Simulation summary

r2SCAN+rVV10 predicts that the etch step (*N)3Si(NH2) + HF(g) + H2O(g) → (*N)2SiF(NH2) + *NH + H2O(g) (HF breaking the Si-N back bond, with H2O as the proton's relay) on amorphous Si3N4 with 4.3 NH2 and 4.3 NH per nm² (at the Si that starts bonded to N at 1.73, N at 1.73, N at 1.79 and N at 1.79 Å, whose 1.79 Å bond breaks, 1.16 nm² cell) (remark: this method missed its lab check on barriers; a higher saddle may lie on the way; a lower path may exist; its edge-sharing tetrahedra may be unusually reactive; one patch of a glass that a learned potential made; one site of one small amorphous model; the product has a lower form; the surface is metastable, as it has a lower form) has a ΔE‡_rev (adsorbed products → TS) of 0.66 eV.
DD-PBE0 on r2SCAN geometries predicts that interstitial Sn in a-C:H (36 at.% H) (in charge state 0, mean value across supercells) (remark: not checked against measurements; the glass is a bond-switching model; a lower path may be missing) has a migration barrier over 10 Å from the lowest-energy site of 3.08 eV.
PBEsol (partly with r2SCAN force constants) + T-matrix and Boltzmann transport gives a substitutional nitrogen impurity at the selenium site in ZnSe (zinc(II) selenide) (-1 charge state, excluding phonon scattering by free carriers) (remark: the same calculation in r2SCAN missed its lab check on dopants that give free carriers; the defect's scattering is probably a little low) a n$_{defect}$ for a 10% reduction in κ$_L$ at 300 K of 4.4e+19 per cm³ and a n$_{defect}$ for a 50% reduction in κ$_L$ at 300 K of 7.4e+20 per cm³.
r2SCAN+rVV10 gives a surface O atom (bonded to Si, and to Ru of the adsorbate; 1.1 Å below the adsorbate-free surface's top heavy atom; one of 2 alike) beside the adsorbed product of the step O-H* + O-Ru(EtCp)* → (O)2Ru* + EtCpH (earlier: Ru(EtCp)(dmpd) binds at O-H and loses dmpd as Hdmpd; dmpd = 2,4-dimethylpentadienyl) on amorphous SiO$_2$ with 4.1 OH groups/nm² (surface concentration Γ = 0.69 nm⁻²) (remark: one small patch, and a learned potential made the glass; the surface is metastable, as it has a lower form; the product may have lower forms) a d(O–Si) of 1.60 Å and a length of the O-Ru bond to the adsorbed species of 1.93 Å.
DFT (PBEsol) predicts that Cl substituted at Sc sites of the Al$_3$Sc(111)/3C-SiC(111) coincidence interface, Si-terminated on the 3C-SiC side (one impurity atom per 1.16 nm², near-coincidence match of 4:13 surface cells, in-plane rotation 13.9°, misfit accommodated by straining SiC 4.1% and 4.1%) (remark: not checked against measurements; an idealized interface, with no sites tried inside the SiC) has a segregation energy at the most stable site, relative to a substitutional site in bulk Al$_3$Sc (negative = favorable segregation) of -2.02 eV.
r2SCAN meta-GGA predicts that interphase-boundary diffusion of Cu along coincidence-matched Rh(111)/β-Si$_3$N$_4$(0001) (25:3 lattice match, 30° rotation, strains of 2% and 2% in Si$_3$N$_4$) (remark: this method missed its lab check; an idealized interface) has a [$\bar{1}$01] diffusion activation energy, migration plus any defect formation of 2.80 eV, a [1$\bar{2}$1] diffusion activation energy, migration plus any defect formation of 2.80 eV, a minimum activation energy over directions, referenced to bulk diffusion of -0.64 eV and an activation energy of the triple product sδD_gb minus that of bulk diffusion (easiest direction) of -1.16 eV.
r2SCAN+rVV10 predicts that AsH$_3$/Si(110):H, with each top-layer Si bonded to a single H (adsorbed without dissociation, 0.80/nm²) has a shortest nonbonded distance from As of the adsorbed species to H of the substrate surface of 2.93 Å and a maximum change in As–H bond length upon adsorption of 0.002 Å.
r2SCAN+rVV10 on rescaled r2SCAN geometries gives the hydrogen interstitial in Ta (tantalum metal) (P4$_2$/mnm) (another low-energy configuration, H with 4 neighboring Ta, 1.93 Å from the closest Ta site of the perfect crystal) (remark: not checked against measurements) a relative energy E$_{rel}$ with respect to the site most favoured by r2SCAN (H with 4 neighbouring Ta, no zero-point correction) of 0.06 eV.
r2SCAN+rVV10 gives the clean ZrN(100) surface after uptake of 1.2 H atoms/nm² (surface unit cell of 0.84 nm²) (remark: from a provisional projection) an initial-state average ICOHP of the back bonds to N left unbroken, for surface Zr that gains 1 added H neighbors of -3.69 eV and an average Zr-N back-bond ICOHP after surface modification (unbroken bonds, surface Zr with 1 added H) of -3.26 eV.
r2SCAN on HSE06 geometries predicts that In on P's site in zinc-blende InP (F-43m) (charge 0, spin 1, about C3v symmetry, nucleus: In with 3 P at 2.53 to 2.56 Å and 1 In at 2.79 Å, 2.79 Å from the atom with the most spin, mean of 3 alike) has an atomic spin population (Voronoi partitioning) of 0.188 electrons.
r2SCAN meta-GGA predicts that the helium interstitial in TaN (tantalum mononitride) (P$\bar{6}$2m) (at 1 bar He, assuming no compound formation) (remark: not checked against measurements) has a base-10 logarithm of the solid solubility of helium at 100 °C in atoms per matrix atom of -73.9, a base-10 logarithm of the solid solubility of helium at 400 °C in atoms per matrix atom of -43.8 and a base-10 logarithm of the solid solubility of helium at 800 °C in atoms per matrix atom of -29.9.
transition-state theory on PBEsol with r2SCAN+rVV10's prefactor predicts that a single Au adatom on Cu(110) (remark: the same calculation in r2SCAN+rVV10 missed its lab check on barriers) has a surface-diffusion hop rate per path, second-lowest-barrier direction, 25 °C of 2.1e-08 s⁻¹, a surface-diffusion hop rate per path, second-lowest-barrier direction, 100 °C of 0.00022 s⁻¹, a surface-diffusion hop rate per path, second-lowest-barrier direction, 250 °C of 8.5 s⁻¹ and a surface-diffusion hop rate per path, second-lowest-barrier direction, 400 °C of 3000 s⁻¹.